| Crystal | Symmetry | Functional | Calculated electronic band gap [eV] |
|---|---|---|---|
| C2H2N6O4 | P21/c | DD-RSH-CAM | 7.40 |